DFT results

crystal; space group; case; method; remark; result
vanadium trialuminide (VAl3); I4/mmm; (101)-oriented surface, outer planes as cut: Al/Al/Al/V at depths of 0.0/0.9/1.7/2.6 Å, axes: 3.8 × 3.8 × 8.3 Å; r2SCAN+rVV10//rev-vdW-DF2; not checked against measurements; work function φ 4.7 eV
Si30C10O55H30 model of organosilicate glass (SiCOH) with a methyl-to-silicon ratio of 1:3; -; one Ne atom, at one cell's lowest site, centred 2.94 Å from the nearest atom of the undisturbed glass, closest contact Ne to H 2.95 Å; r2SCAN on r2SCAN+rVV10 geometries; "not checked against measurements; the glass is a bond-switching model"; solution energy (relative to the free gas, negative if bound) -0.05 eV
the gas-phase ion-pair formation e⁻ + AsCl3 → AsCl2⁺ + Cl⁻ + e⁻; -; -; B2GP-PLYP-D3(BJ)//ωB97X-D3(BJ); not checked against measurements; thermochemical reaction threshold ΔE(0 K) 8.20 eV
wurtzite AlN; P63mc; Se on N's site, charge +1; PBEsol (partly with r2SCAN force constants) + T-matrix; "not checked against measurements; the defect's scattering is probably a little low; a weak resonance can come from the cell's size"; phonon-scattering resonance frequency f_res 3.6 THz
clean (111) surface of rhodium; -; "Cl atom (bonded to 3 Rh of the surface; one of 2 alike) of reacted SOCl2 (split into OS (on Rh) and 2 × Cl (on Rh)), coverage 1.01 per nm²"; r2SCAN on r2SCAN+rVV10 geometries; other products may be lower; "ground-state q_Bader(Cl) -0.38 e; q_Bader(Cl) with the core hole (hole charge included) 0.00 e; core-hole-induced increase in the adsorbate's Bader electron count (overestimates CT) 0.66"
H/4H-SiC(0001) (one H on every first-layer Si); -; reaction Si-H* + SiMe3(NMe2) → Si-SiMe3* + HNMe2 (SiMe3(NMe2) = (dimethylamino)trimethylsilane), 0.98 nm² cell; HSE06-D3(BJ)//r2SCAN+rVV10; "r2SCAN+rVV10 missed its lab check on barriers; on the hexagonally stacked one of this polytype's two terraces"; "ΔE‡ (from the adsorbed state) 2.71 eV; transition-state energy relative to the separated reactants 2.16 eV"
gas-phase reaction Mo(MeCp)(CO)2(NO) + SiH(NH2)3 → MoH(CO)2(NO) + Si(NH2)3(cyclo[C(CH3)CHCHCHCH]); -; "second reactant: a molecular model of a hydride on nitride; surface modeled: silicon nitride"; transition-state theory with Eckart tunneling on PBE0-D3(BJ)//ωB97X-D3(BJ); "not checked against measurements; in ωB97M-V at 300 °C it's limited by the products' separation, so only an upper bound; another of the model's groups binds in the highest saddle, which may lie too low"; "log10(k∞/cm³ molecule⁻¹ s⁻¹) at 100 °C -50.8; log10(k∞/cm³ molecule⁻¹ s⁻¹) at 200 °C -41.7; log10(k∞/cm³ molecule⁻¹ s⁻¹) at 300 °C -35.7; log10(k∞/cm³ molecule⁻¹ s⁻¹) at 400 °C -31.5"
gas-phase dissociation Rh(EtCp)(cod) → Rh(EtCp) + cod; -; cod: 1,5-cyclooctadiene; PBE0-D3(BJ)//ωB97X-D3(BJ); not checked against measurements; ΔE_diss(0 K) 3.69 eV
the gas-phase dissociative ionization e⁻ + Pt(O2CH) → Pt⁺ + O2CH + 2 e⁻; -; -; B2GP-PLYP-D3(BJ)//ωB97X-D3(BJ); "not checked against measurements; includes a large, rough spin-orbit shift"; thermochemical reaction threshold ΔE(0 K) 12.06 eV
amorphous InGaZnO4 with a low mass density of 5.53 g cm⁻³; -; O atom (bonded to 2 In and 2 Zn at 2.02 to 2.32 Å), defect-free, quenched sample 7; LAK on r2SCAN geometries; "such values missed their lab check; a learned potential made the glass"; ¹⁷O quadrupolar coupling constant C_Q -2.58 MHz
Hf(OiPr)4 adsorbed on amorphous SiO2 with 4.1 OH per nm²; -; coverage 0.34 per nm², reacted: split into HfC9H21O3 (on O) and C3H7O (on Si), 1 Hf-O bond opened; rev-vdW-DF2//r2SCAN+rVV10; "the same calculation in r2SCAN+rVV10 missed its lab check; one small patch, and a learned potential made the glass; counts from the monomer, though the vapour can be largely dimers; the surface is metastable, as it has a lower form; other products may be lower"; E_ads for reactive adsorption from the gas phase (negative if exothermic) -1.57 eV
W at the coincidence interface of Mo(001) with TiN(001); -; one solute atom per 0.79 nm², matched at 8:9 surface cells, rotated by 45°, TiN strained by -0.7% and -0.7%; DFT (PBEsol); "not checked against measurements; an idealized interface, with no sites tried inside the TiN"; E_seg at the most favorable segregation site, relative to a substitutional site in bulk Mo (negative if bound) 0.16 eV
amorphous In-Ga-Zn-O (In:Ga:Zn = 2:1:1); -; In atom (bonded to 5 O at 2.06 to 2.19 Å), defect-free, quenched sample 7; r2SCAN meta-GGA; "such values missed their lab check, which had only other elements; a learned potential made the glass"; "C_Q(¹¹⁵In) 131 MHz; asymmetry parameter of the nuclear quadrupole interaction 0.48"
m-ZrO2 (space group P21/c) with substitutional La at 3.12% and Al at 3.12% of cation sites plus charge-compensating vacancies at 1.56% of O sites; -; stress-free, one quasi-random Zr30LaAlO63 cell; r2SCAN+rVV10; not checked against measurements; "B_VRH 176 GPa; polycrystalline shear modulus in the Hill approximation 85 GPa"
the reaction Ir(acac)3* + O* → Ir(acac)2* + CH3C(O)2CHC(CH3)O* on Ir(211); -; acac: acetylacetonate; optB88-vdW//rev-vdW-DF2; "the same calculation in rev-vdW-DF2 missed its lab check; the path may rise further; only an estimate, as no saddle converged; further bonds break past the saddle"; Ea relative to separately adsorbed reactants 2.32 eV
amorphous phosphosilicate with a 1:8 phosphorus-to-silicon atom ratio (represented by Si32P4O74); -; reaction P-O + HCl → P-Cl + H-O of one molecule with one P-O bond, at one 1.57 Å bond picked as typical, with the attacked P bonded to 4 O, and the leaving O to 1 P and 1 Si at an angle of 122° to the bond; rev-vdW-DF2 on r2SCAN+rVV10 geometries; "barely checked against measurements; the glass is a bond-switching model; probably about 0.2 eV too low, to judge by coupled cluster on molecules"; "relative TS energy ΔETS (w.r.t. the gas-phase reactant and guest-free glass) 2.00 eV; barrier height from the molecule's lowest-energy configuration adjacent to the bond 2.44 eV"
OH-terminated disordered RuO2 layer on Ru(0001) at 3.8 OH/nm², modelling native ruthenium oxide; -; "HfCl4 adsorbed on a full inhibitor layer of acetic acid (bound by AcOH + OH* → C2H3O2* + H2O; 3.8 per nm²), 1.57 nm² cell"; transition-state theory on rev-vdW-DF2//r2SCAN+rVV10; "not checked against measurements; its electronic state is in doubt; one patch of a glass that a learned potential made; with estimated vibrations"; "kB T² d ln k_des/dT for molecular desorption at 250 °C 1.51 eV; log10(k_des/s⁻¹) for molecular desorption at 150 °C 0.7; log10(k_des/s⁻¹) for molecular desorption at 250 °C 4.2; log10(k_des/s⁻¹) for molecular desorption at 350 °C 6.5"
gaseous WEtF5; -; name: ethylpentafluorotungsten; binary-encounter-Bethe (BEB) theory on Hartree-Fock orbitals with an ωB97M-V threshold; "not checked against measurements; Hartree-Fock's electronic state may differ from DFT's"; "total electron ionization cross section at 100 eV 12.7 Å²; total electron ionization cross section at 200 eV 11.4 Å²; total electron ionization cross section at 500 eV 7.43 Å²; total electron ionization cross section at 1000 eV 4.71 Å²"
amorphous In-Ga-Zn-O (In:Ga:Zn = 3:1:2); -; "Ga atom (bonded to 4 O; 3.87 Å from the defect) at interstitial H (charge +1; as a hydroxyl; nearest metals Zn at 2.3 Å, Zn at 2.3 Å, In at 2.6 Å, In at 2.9 Å and In at 3.0 Å)"; r2SCAN meta-GGA; "not checked against measurements; a learned potential made the glass; without the cell's charged background, about 0.2 eV higher per unit of positive charge; with the core hole its sign may differ"; "initial-state ΔBE(Ga 1s) vs. the Ga mean in the defect-free film 0.37 eV; defect-induced initial-state shift in the Ga 1s binding energy of the same atom 0.16 eV"
MoI4* + SiI3* → MoI3* + SiI4* on Mo3Si(110) (Si termination); -; -; harmonic transition-state theory on rev-vdW-DF2; "this method missed its lab check on barriers; close to its periodic image, so may depend on the cell's size"; "log10 k_fwd (s⁻¹ per site, unit coverages) at 200 °C 3.0; log10 k_fwd (s⁻¹ per site, unit coverages) at 300 °C 4.7; log10 k_fwd (s⁻¹ per site, unit coverages) at 400 °C 5.9; base-10 logarithm of the per-site reverse rate constant in s⁻¹ at 300 °C and unit coverages 1.8"
gaseous HfEt(NMe2)2; -; name: bis(dimethylamido)(ethyl)hafnium; ωB97M-V//ωB97X-D3(BJ); "not checked against measurements; more diffuse functions might bind the anion more"; "EA (adiabatic) 0.18 eV; VDE (anion) 0.19 eV"
gas-phase reaction e + PbCl → Cl⁺ + Pb + 2e; -; -; r2SCAN-D4//ωB97X-D3(BJ); "not checked against measurements; an atom's spin-orbit lowering may be too small"; thermochemical reaction threshold ΔE(0 K) 16.39 eV
bare Ru(0001); -; "(cyclopentadienyl)tris(dimethylamido)hafnium adsorbed on a full inhibitor layer of aniline (bound by aniline → C6H6N* + ½ H2; 1.9 per nm²), less one molecule per cell,, 1.57 nm² cell"; r2SCAN+rVV10; -; "nearest-neighbor distance from the molecule's N to surface Ru 2.21 angstrom; nearest-neighbor distance from the molecule's Hf to surface Ru 2.99 angstrom; precursor Hf height above the top non-hydrogen atom of the undisturbed layer 0.5 angstrom; Q_Bader(adsorbate) 0.03 e"
gas-phase dissociative ionization e⁻ + Mo(NtBu)2Br → Mo(NtBu)Br + NtBu⁺ (rearranged) + 2 e⁻; -; -; PBE0-D3(BJ)//ωB97X-D3(BJ); not checked against measurements; thermochemical reaction threshold ΔE(0 K) 10.21 eV
RuAl; Pm-3m; step along [011] on the Al-ended (100) surface, unreconstructed, one layer high, from the vicinal (2 -1 1) surface with terraces 4.2 Å wide, third lowest-energy edge termination in PBEsol at midway chemical potentials, whose least coordinated atom is Ru with 8 neighbours, with 1 fewer Al atom per period than the crystal and its terraces would have; r2SCAN+rVV10 on rescaled PBEsol geometries; "this method missed its lab check; run without spin, though a magnetic state lies lower"; "E_step per period (μ halfway between the pure-element limits) 2436 meV; step formation energy β per unit length (chemical potentials halfway between the elemental limits) 577.8 meV/Å; ruthenium-rich step-edge formation energy per repeat (μ_Ru at its pure-element value) 1735 meV; aluminum-rich step-edge formation energy per repeat (μ_Al at its pure-element value) 3136 meV"
gas-phase dissociative electron attachment e⁻ + ZnEt(tBu) → ZnEt + tBu⁻; -; -; r2SCAN-D4//ωB97X-D3(BJ); not checked against measurements; thermochemical reaction threshold ΔE(0 K) 2.44 eV
H-terminated Si(111) (one H per surface Si) after addition of 3.5 HF per nm²; -; recoil ejection of SiF3 from the surface, kick along the outward normal to the group SiF3 as a whole, which has 1 Si-Si bond to the surface and whose Si lies 0.93 Å below the highest atom, 1.15 nm² cell at 0 K; r2SCAN meta-GGA; Bader's method divides the host's own bonds unreliably; "initial Bader charge of the Si recoil atom 2.10 e; average Bader charge on the bonded Si neighbours prior to recoil 0.20 e"
gallium mononitride (GaN); -; Si_{N}, net spin 0 μB at charge +5 and 1 μB at charge +4; HSE06 + one-dimensional multiphonon theory; "it has rearranged away from the named sites; one charge is never the lowest (negative U); the same atoms are lower as another defect; an unsure charge correction; the carrier changes its orbital on the way; the repulsion is overstated; such values missed their lab check badly, and real capture can be far faster"; "direct NMP hole capture cross section, 300 K, charge state +4 7.6e-22 cm²; direct NMP hole capture cross section, 150 K, charge state +4 5.1e-24 cm²; direct NMP hole capture cross section, 450 K, charge state +4 7.6e-21 cm²; hole capture coefficient Cp at 300 K by direct multiphonon capture, initial charge state +4 7.7e-15 cm³/s; Ea of the hole-capture cross-section σp(T) around 300 K (initial charge state q = +4) 0.16 eV"
gas-phase reaction Sb(NEtMe)3 + NH3 → Sb(NH2)(NEtMe)2 + HNEtMe; -; -; transition-state theory on ωB97M(2)//PBE0-D3(BJ); "not checked against measurements; the barrier from the reactants' complex may be much higher"; "log10 of the pseudo-first-order rate constant in s⁻¹ at 100 Pa of co-reactant and 200 °C -7.3; log10 of the pseudo-first-order rate constant in s⁻¹ at 100 Pa of co-reactant and 300 °C -5.7; log10 of the pseudo-first-order rate constant in s⁻¹ at 100 Pa of co-reactant and 400 °C -4.5"
F_Ta defect at a depth of 0.9 Å in N-terminated ε-TaN(10-11); -; F relaxes off the site; BEEF-vdW on rescaled rev-vdW-DF2 geometries; "the same calculation in rev-vdW-DF2 missed its lab check on pure metals; metastable, as the impurity lies over 1 eV lower away from the site"; "reaction energy for substituting F for Ta, consuming HF(g) and yielding ½ H2(g) and Ta(s) 1.29 eV; segregation energy E_seg with respect to the same type of site at a depth of 3.3 Å (negative if this site is favoured) -2.89 eV"
aqueous-phase scission of the tin–oxygen bond in Sn(OH)3-OSn(OH)3 (a molecular model for SnO2) by HF; -; 3 further explicit waters, etchant at 1 mol/L, a path on which the metal first binds the new group; r2SCAN-D4/SMD//B3LYP-D4; "this method missed its lab check; includes the metal's uptake of water; the metal may hold too few waters; forms with a further bridge, which can be much lower, were left out"; "ΔG(separated reactants → reactant complex) at 25 °C -85.5 kJ/mol; ΔG‡(TS1) relative to separated reactants (Sn–F formation + 2 H transfers, 25 °C) -63.9 kJ/mol; G(intermediate) − G(separated reactants) at 25 °C (bond intact, new non-aqua ligand on the metal) -124.1 kJ/mol; G(TS2) − G(separated reactants) for the Sn–O bond-breaking step at 25 °C -75.7 kJ/mol; free energy of the product complex with respect to the isolated reactants at 25 °C -95.1 kJ/mol"
NH2/NH-terminated amorphous Si3N4 (4.3 NH2/nm², 4.3 NH/nm²); -; "reaction Ru(tmm)(CO)3 → Ru(tmm)(CO)2* + CO (Ru(tmm)(CO)3 = tricarbonyl(trimethylenemethane)ruthenium) at a full inhibitor layer of trichloro(propyl)silane (bound by Si(nPr)Cl3 + H* → SiC3H7Cl2* + HCl; 2.6 per nm²), less one molecule per cell,, 1.16 nm² cell"; r2SCAN+rVV10; "an unconfirmed saddle; one patch of a glass that a learned potential made; the slab has a lower form"; "Ru–N distance between the reacting atoms in the transition state 3.55 angstrom; Ru–C distance between the reacting atoms in the transition state 3.31 angstrom"